{"compound": "Mn2CoIn", "space_group": "F-43m", "method": "PBEsol+DMFT", "remark": "not the ground state", "maximum PM-phase persistent d-shell moment [μ_B]": 3.589, "largest instantaneous d-electron local moment [μ_B]": 3.739}
{"compound": "LaGaTeSe", "space_group": "Pm, no. 6", "system": "SL with (m, n) = (2, 2)", "method": "PBEsol", "absorption edge at α = 10 μm⁻¹ [eV]": 1.676, "reflectance (589 nm) [%]": 49.60, "RI at 589 nm": 5.131, "absorption index k at 589 nm": 1.770, "RI at 193 nm": 1.046, "absorption index k at 193 nm": 2.364}